F3 H1 Li4 (#221), uniaxial strain ε = -1.5% along [111]; rSCAN; m_e*: 1.23 m₀
ordered Sn0.5Ge0.5Pb3 (#25), external pressure of 1 GPa; r2SCAN meta-GGA; electronic density of states near the Fermi level (within about 0.2 eV): 0.239 states/eV per atom